Calculated properties

Calculations on Mg17Al12 (space group I-43m) with DFT-r2SCAN yield an E_form of -0.02 eV atom⁻¹. In the lab, it shows a formation enthalpy of -110 kJ/mol (α-Mn type).
Calculations on Ti7O12 (space group P-6) with DFT-PBE yield a volumetric mass density of 5.27 g/cc, an E_hull (compound itself excluded from the hull) of 163 meV atom⁻¹, a cohesive energy of the solid of 6.72 eV atom⁻¹ and an electronic density of states at the Fermi level N(E_F) of 0.24 per eV per atom.